the third transition state in the aqueous cleavage of the Si-N bond of SiH(OH)2-NHSiH3 (a cluster model of silicon nitride) by OH⁻, 3 further explicit waters, etchant at 1 mol/L, associative path; at this point: Si-N breaks by B3LYP-D4/C-PCM → length of the Si–N bond to the leaving group 2.389 Å, abs(ν_imag) 112 cm⁻¹
third transition state of H3PO4-aided water attack on the silicon nitride model cluster Si(NHSiH3)2(OH)-NHSiH3 in aqueous solution (Si–N cleavage pathway), 3 further explicit waters, etchant at 1 mol/L, associative path; at this point: Si-O forms by B3LYP-D4/C-PCM → length of the Si–N bond to the leaving group 1.877 Å, abs(ν_imag) 59 cm⁻¹, internuclear distance of the nascent Si–O bond 2.853 Å, angle between the forming bond and the leaving-group bond 164 °
the first intermediate in the aqueous cleavage of the Si-N bond of Si(OSiH3)(NH2)2-NHSiH3 (a cluster model of silicon oxynitride) by F⁻, 3 further explicit waters, etchant at 1 mol/L, associative path; at this point: adduct by B3LYP-D4/C-PCM → length of the Si–N bond to the leaving group 1.745 Å, interatomic distance between Si and F in the new bond 1.796 Å, angle of the new bond relative to the bond to the leaving group 90 °
third transition state in the aqueous cleavage of the Si-N bond of Si(OH)3-N(SiH3)2 (a cluster model of silicon nitride) by HF with acetic acid, 3 further explicit waters, etchant at 1 mol/L, its parts already together, associative path; at this point: Si-N breaks by B3LYP-D4/C-PCM → length of the Si–N bond to the leaving group 2.404 Å, abs(ν_imag) 203 cm⁻¹
gas-phase reaction Si(CH3)3(NHSi(CH3)3) + SiH3OH → Si(CH3)3(OSiH3) + Si(CH3)3(NH2), second reactant: a molecular model of a lone silanol, in its smallest model; surface modeled: silica by ωB97X-D3(BJ) → reacting Si-N bond length in reactant 1 1.73 Å, Mayer bond order of the reacting Si-N bond in the first reactant 1.08, Hirshfeld (stockholder) charge on the silicon atom at the site of reaction in the first reactant 0.42 e, reacting H-O bond distance in reactant 2 0.96 Å, Mayer bond order of the reacting H-O bond in the second reactant 0.94
fourth transition state in the aqueous cleavage of the Si-N bond of Si(NH2)2F-NH2 (a cluster model of silicon nitride) by OH⁻, 3 further explicit waters, etchant at 1 mol/L, associative path; at this point: Si-N breaks by B3LYP-D4/C-PCM → length of the Si–N bond to the leaving group 2.418 Å, abs(ν_imag) 165 cm⁻¹
first transition state in the aqueous cleavage of the Si-N bond of Si(NHSiH3)3-NH2 (a cluster model of silicon nitride) by HF with acetic acid, 3 further explicit waters, etchant at 1 mol/L, its parts already together, associative path; at this point: Si-F forms by B3LYP-D4/C-PCM → length of the Si–N bond to the leaving group 1.845 Å, abs(ν_imag) 119 cm⁻¹, internuclear distance of the nascent Si–F bond 2.203 Å, angle between the forming bond and the leaving-group bond 78 °
second transition state in the aqueous cleavage of the Si-N bond of SiF3-N(SiH3)2 (a cluster model of silicon nitride) by water (helped by F⁻), 3 further explicit waters, etchant at 1 mol/L, associative path; at this point: Si-O forms by B3LYP-D4/C-PCM → length of the Si–N bond to the leaving group 1.746 Å, abs(ν_imag) 81 cm⁻¹, internuclear distance of the nascent Si–O bond 2.828 Å, angle between the forming bond and the leaving-group bond 178 °
intermediate in the aqueous cleavage of the Si-N bond of Si(NHSiH3)3-NH2 (a cluster model of silicon nitride) by HF, 3 further explicit waters, etchant at 1 mol/L, associative path; at this point: adduct by B3LYP-D4/C-PCM → length of the Si–N bond to the leaving group 1.991 Å, interatomic distance between Si and F in the new bond 1.747 Å, angle of the new bond relative to the bond to the leaving group 179 °
transition state in the aqueous cleavage of the Si-N bond of SiH3-NHSiH3 (a cluster model of hydrogen-rich nitride or polysilazane) by H3PO4, 3 further explicit waters, etchant at 1 mol/L, direct path with no adduct; at this point: Si-O forms and Si-N breaks by B3LYP-D4/C-PCM → length of the Si–N bond to the leaving group 1.991 Å, abs(ν_imag) 256 cm⁻¹, internuclear distance of the nascent Si–O bond 1.843 Å, angle between the forming bond and the leaving-group bond 82 °
second intermediate in the aqueous cleavage of the Si-N bond of Si(NH2)3-NHSi(NH2)3 (a cluster model of silicon nitride) by HF with H3O⁺, 3 further explicit waters, etchant at 1 mol/L, its parts already together, associative path; at this point: adduct by B3LYP-D4/C-PCM → length of the Si–N bond to the leaving group 1.723 Å, interatomic distance between Si and F in the new bond 1.648 Å, angle of the new bond relative to the bond to the leaving group 116 °
the second transition state in the aqueous cleavage of the Si-N bond of Si(NHSiH3)3-NH2 (a cluster model of silicon nitride) by H3PO4 with H3O⁺, 3 further explicit waters, etchant at 1 mol/L, its parts already together, associative path; at this point: H transfer by B3LYP-D4/C-PCM → length of the Si–N bond to the leaving group 2.027 Å, abs(ν_imag) 722 cm⁻¹